compound, theory, remark, result
a-InGaOx (In:Ga = 64:36), r2SCAN, a learned potential made the glass, static relative permittivity 14.8
a-Si0.86Sr0.14O1.86, r2SCAN with HSE06's shift, a learned potential made the glass, calculated Tauc-plot optical bandgap 6.86 eV; refractive index at a wavelength of 633 nm 1.526
a-Zr0.8Al0.2O1.9, r2SCAN, a learned potential made the glass, static relative permittivity 21.2
amorphous Al66Si17Ti17 oxide, r2SCAN+rVV10, a learned potential made the glass, density ρ 3.117 g/cm^3; modulus of elasticity 130 GPa; mean coordination of the cations 4.60; average nearest-neighbor bond length 1.806 Å; per-atom formation energy -3.17 eV/atom
a-Ge0.21Te0.12Se0.47S0.2, r2SCAN, a learned potential made the glass, static relative permittivity 9.97
a-Zr0.66Sc0.22Al0.06Nb0.06O1.89, r2SCAN, a learned potential made the glass, static relative permittivity 22.6
a-Ta0.32Hf0.28Lu0.28Y0.12O1.96, r2SCAN+rVV10, a learned potential made the glass, density ρ 8.482 g/cm^3; modulus of elasticity 120 GPa; mean coordination of the cations 6.18; average nearest-neighbor bond length 2.129 Å; per-atom formation energy -3.53 eV/atom
amorphous Si61Ti24Li15 oxide, r2SCAN with HSE06's shift, a learned potential made the glass, calculated Tauc-plot optical bandgap 4.80 eV; refractive index at a wavelength of 633 nm 1.669
amorphous In88Si6Zn6 oxide, r2SCAN with HSE06's shift, a learned potential made the glass, refractive index at a wavelength of 633 nm 2.105
amorphous Ge18Si11As6Te53.3Se11.7, a learned potential, -, density ρ 4.744 g/cm^3; number of atoms per unit volume 29.18 atoms/nm³; average CN 2.692
"amorphous aluminum yttrium hafnium silicon oxynitride (Y/(Al+Y+Hf+Si) = 0.23, Hf/(Al+Y+Hf+Si) = 0.19, Si/(Al+Y+Hf+Si) = 0.14, N/(N+O) = 0.08)", r2SCAN, a learned potential made the glass, static relative permittivity 12.2
a-Al0.74Na0.26O1.24, r2SCAN, a learned potential made the glass, static relative permittivity 7.29
a-Si0.18Te0.82, r2SCAN+D3, a learned potential made the glass, ΔE_form 0.0585 eV/atom
a-La0.51Si0.49O1.75, r2SCAN, a learned potential made the glass, calculated energy gap including band tails 4.48 eV
a-Si0.59Sr0.3K0.06P0.05O1.64, r2SCAN+rVV10, a learned potential made the glass, density ρ 3.099 g/cm^3; modulus of elasticity 54.0 GPa; mean coordination of the cations 5.07; average nearest-neighbor bond length 2.130 Å; per-atom formation energy -3.06 eV/atom
a-Ta0.68Ga0.23Ba0.09O2.13, r2SCAN, a learned potential made the glass, static relative permittivity 15.0
"amorphous silicon boron oxynitride (B/(Si+B) = 0.42, N/(N+O) = 0.47)", r2SCAN+rVV10, a learned potential made the glass, density ρ 2.380 g/cm^3; modulus of elasticity 110 GPa; mean coordination of the cations 3.57; average nearest-neighbor bond length 1.596 Å; per-atom formation energy -1.84 eV/atom
a-Al0.62Sr0.38O1.31, r2SCAN+rVV10, a learned potential made the glass, density ρ 3.574 g/cm^3; modulus of elasticity 82.2 GPa; mean coordination of the cations 5.03; average nearest-neighbor bond length 2.175 Å; per-atom formation energy -3.25 eV/atom
a-Ge0.22As0.2Se0.58, r2SCAN, a learned potential made the glass, static relative permittivity 9.16
"amorphous silicon-boron-carbon-hydrogen (18 at.% Si, 49 at.% B, 16 at.% C and 17 at.% H, density 1.909 g/cm³)", r2SCAN+rVV10, a learned potential made the glass, modulus of elasticity 126 GPa; mean coordination number (MCN) 4.67; average nearest-neighbor bond length 1.851 Å; per-atom formation energy 0.232 eV/atom; scalar pressure -3.5 GPa
a-In0.8Al0.11Sn0.09O1.55, r2SCAN, a learned potential made the glass, static relative permittivity 14.6
amorphous In68Al20Si6Sn6 oxide, r2SCAN+rVV10, a learned potential made the glass, density ρ 5.978 g/cm^3; modulus of elasticity 109 GPa; mean coordination of the cations 5.41; average nearest-neighbor bond length 2.073 Å; per-atom formation energy -2.13 eV/atom
amorphous In53Ge22Zn13Al12 oxide, r2SCAN with HSE06's shift, a learned potential made the glass, refractive index at a wavelength of 633 nm 1.959
a-Ta0.6Pb0.33Si0.07O1.97, r2SCAN with HSE06's shift, a learned potential made the glass, calculated Tauc-plot optical bandgap 4.20 eV; refractive index at a wavelength of 633 nm 2.081
amorphous In57Sn19Zn17Ge7 oxide, r2SCAN, a learned potential made the glass, static relative permittivity 15.9
amorphous Si90H10 at 2.199 g/cm³, r2SCAN with HSE06's shift, a learned potential made the glass; this method failed a lab check: refractive index, refractive index at a wavelength of 633 nm 4.131
a-Al0.9Mg0.1O1.45, r2SCAN, a learned potential made the glass, static relative permittivity 8.88
a-Hf0.55Zr0.26Ti0.19O2, r2SCAN+rVV10, a learned potential made the glass, density ρ 7.475 g/cm^3; modulus of elasticity 138 GPa; mean coordination of the cations 6.33; average nearest-neighbor bond length 2.087 Å; per-atom formation energy -3.62 eV/atom
a-Si0.62Na0.31Zr0.07O1.54, r2SCAN with HSE06's shift, a learned potential made the glass, calculated Tauc-plot optical bandgap 6.12 eV; refractive index at a wavelength of 633 nm 1.530
a-Ge0.3Sb0.38Te0.32, r2SCAN with HSE06's shift, a learned potential made the glass, refractive index at a wavelength of 1550 nm 5.591
"amorphous lanthanum silicon hafnium oxynitride (Si/(La+Si+Hf) = 0.2, Hf/(La+Si+Hf) = 0.16, N/(N+O) = 0.5)", r2SCAN with HSE06's shift, a learned potential made the glass, calculated Tauc-plot optical bandgap 3.26 eV; refractive index at a wavelength of 633 nm 2.328
amorphous Sn57In20Ga14Zn9 oxide, r2SCAN+rVV10, a learned potential made the glass, density ρ 6.544 g/cm^3; modulus of elasticity 127 GPa; mean coordination of the cations 5.66; average nearest-neighbor bond length 2.066 Å; per-atom formation energy -1.79 eV/atom